Q: What does LDA give for Pd6AgSb [P4/mmm, #123]?
A: The density of states within about 0.4 eV of the Fermi level is 0.783 states/eV per atom.

Task: estimate the TASK result for an Al-for-Zn substitution in Y2Rh2Zn [Immm, #71] (25% Al doping).
Answer: density of states within about 0.4 eV of the Fermi level 0.433 states/eV per atom

Q: What does HSE06 give for a Si-for-Sn substitution in NiAs-type PtSn [P63/mmc, #194] (1 in every 24 substituted)?
A: The density of states within about 0.4 eV of the Fermi level is 0.268 states/eV per atom.

Q: What does r2SCAN give for a neutral Pd-on-Mn antisite in Cu3Au-type MnPd3 (periodic cell with 32 atoms)?
A: The density of states within about 0.4 eV of the Fermi level is 0.739 states/eV per atom and the largest spin moment on one atom is 4.333 μB.